Computed values

| crystal | symmetry | system | functional | remark | result |
|---|---|---|---|---|---|
| Ta7Ir | Im-3m, cubic | - | HSE12s | - | average DOS within approximately ±0.2 eV of the Fermi level 0.755 states/eV per atom |
| MoNi5 | P-62m | at 5 GPa | r²SCAN | - | average DOS within approximately ±0.2 eV of the Fermi level 1.079 states/eV per atom |
| ordered Hf0.5Ti2.5C2 | P3m1, trigonal | at a pressure of 4 GPa | LDA | - | average DOS within approximately ±0.2 eV of the Fermi level 0.335 states/eV per atom |
| PdCrSe4 | P2/m | - | HLE17 | - | average DOS within approximately ±0.2 eV of the Fermi level 0.399 states/eV per atom; spin polarization near the Fermi level 28.91 %; largest on-site spin moment 3.376 Bohr magnetons |
| Ti2NiPt | Pmm2, orthorhombic | at a pressure of 2 GPa | GGA-PBEsol | - | average DOS within approximately ±0.2 eV of the Fermi level 1.081 states/eV per atom; avg. Fermi velocity vF 2.846 10⁵ m/s |
| LaPtAs | I41md, tetragonal | - | r2SCAN+rVV10 | - | average DOS within approximately ±0.2 eV of the Fermi level 0.414 states/eV per atom |
| molybdenum(IV) oxybromide | C2/m, monoclinic | at a pressure of 6 GPa | HSE | - | average DOS within approximately ±0.2 eV of the Fermi level 0.174 states/eV per atom |
| Ta2Ir2Al | P4/mbm, tetragonal | - | TASK | - | average DOS within approximately ±0.2 eV of the Fermi level 0.437 states/eV per atom |
| FeZr2Ga2 | P4/mbm, tetragonal | constrained to the FeTi2Ga2 lattice | MS-PBEl | - | average DOS within approximately ±0.2 eV of the Fermi level 0.435 states/eV per atom; spin polarization near the Fermi level -4.85 %; largest on-site spin moment 1.595 Bohr magnetons |
| Pt3Ni3PdSi2 | I-4m2, tetragonal | at a pressure of 6 GPa | AM05 | - | average DOS within approximately ±0.2 eV of the Fermi level 0.795 states/eV per atom |
| Zr4PdNi | I422, tetragonal | - | optB88-vdW | - | average DOS within approximately ±0.2 eV of the Fermi level 1.158 states/eV per atom |
| Cu4GeTe5 | R-3m, rhombohedral | - | optB88-vdW | doubtful | average DOS within approximately ±0.2 eV of the Fermi level 0.565 states/eV per atom |
| Ti7Bi | I4/mmm | -1.5% biaxial strain in the (110) plane | GGA-PBEsol | - | average DOS within approximately ±0.2 eV of the Fermi level 1.367 states/eV per atom; strain energy per atom 6.358 meV atom⁻¹; mean biaxial stress (tension positive) -3.843 GPa |
| Y2Pd4In3 | P-3m1, trigonal | - | HLE17 | - | average DOS within approximately ±0.2 eV of the Fermi level 0.511 states/eV per atom |
| MoZnO2 | R-3m, rhombohedral | - | r²SCAN | - | average DOS within approximately ±0.2 eV of the Fermi level 0.434 states/eV per atom; avg. Fermi velocity vF 5.677 10⁵ m/s |
| Cu3Co4Ag | Cm, monoclinic | - | GGA-PBEsol | - | average DOS within approximately ±0.2 eV of the Fermi level 0.757 states/eV per atom; spin polarization near the Fermi level -53.61 %; largest on-site spin moment 1.656 Bohr magnetons |